First-principles data

Q: What does r2SCAN give for Cd3Al2Si3O12 garnet?
A: The incompressibility is 181 GPa.

Q: What does a fit to the RPA's screening (on r2SCAN's bands) give for LiAg5Br6 (space group P3m1)?
A: The inverse range of the dielectric screening is 1.22 Å⁻¹.

Task: estimate the a learned potential, on a structure that the potential relaxed and DFT didn't result for InTaO3 (space group Fd-3m).
Answer: volume of the MLFF-optimized structure without DFT optimization 14.65 A^3/atom, MLIP formation energy (MLIP-relaxed structure, no DFT relaxation) -2.441 eV/atom and ML-potential decomposition energy (negative if stable, structure relaxed by the potential and not by DFT) 64 meV atom⁻¹

Task: estimate the r2SCAN result for Re3MnGa2Al2Si4 (space group P4mm).
Answer: volume 13.2 A^3/atom

Q: What does HSE06 give for Zn2PCl (space group P4_12_12)?
A: The calculated smallest valence-to-conduction band separation at the same k-point is 3.08 eV, the ρ_calc is 3.35 g/cm3 and the decomposition energy (negative if stable) is 15 meV atom⁻¹.

Q: What does diffusion Monte Carlo on cohesion (with LDA's fixed nodes) give for AgBeGaTe3 (space group Cc)?
A: The atomisation energy per atom calculated with diffusion QMC is 3.02 eV/atom.

Task: estimate the r2SCAN (on a learned potential's structures, which DFT didn't relax again where its forces were small, with any size correction from that potential's own relaxations) result for LaPrF6 (space group P321) (ion: F, by: vacancy, directions: 3).
Answer: 3D F vacancy migration barrier 0.25 eV

Task: estimate the r2SCAN result for Hf26Ru27Cu (space group Pm-3m) (no spin).
Answer: ρ_calc 13.68 g/cm3, E_coh per atom 7.11 eV/atom and density of states at the Fermi energy 0.206 per eV per atom

Q: What does r2SCAN give for the (0001) surface plane of Ti5Si3B (space group P6_3/mcm) (remark: on the Ti side of (0001), next to Ti)?
A: The r2SCAN E_act for surface dissociation of CH4 (gas-phase initial state) is 0.16 eV, the kinetic barrier to dissociation of surface-bound CH4 with the r2SCAN meta-GGA is 0.51 eV, the r²SCAN transition state energy for dissociative chemisorption of CH4 is 0.16 eV and the E_FS(CH4 dissociation, adjacent fragments, r²SCAN) is -0.77 eV.

Q: What does r2SCAN give for La2AlGeO6 (space group C2/m)?
A: The volume is 12.0 A^3/atom.

Q: What does PBEsol give for half-Heusler ScAuSn (space group F-43m)?
A: The E_form is -0.82 eV/atom.

Task: estimate the r2SCAN result for the (100) surface plane of Be11PtSe12 (space group Pmna) (remark: perhaps lowered by a distortion).
Answer: surface formation energy 0.18 J/m²

Task: estimate the r2SCAN result for CsCuAl2Hf4N8 (space group P-3m1).
Answer: G 88 GPa and modulus of elasticity in tension 224 GPa

Q: What does r2SCAN give for CaRh2B2 (space group Fddd)?
A: The magnetic moment per atom is 0.00 Bohr magnetons per atom.

Task: estimate the r2SCAN result for Ir4Si5 (space group P2_1/m).
Answer: incompressibility 218 GPa

Q: What does HSE06 give for Cu2HgSnSe2S2 (space group C2)?
A: The calculated smallest valence-to-conduction band separation at the same k-point is 0.59 eV, the ρ_calc is 5.98 g/cm3 and the decomposition energy (negative if stable) is 4 meV atom⁻¹.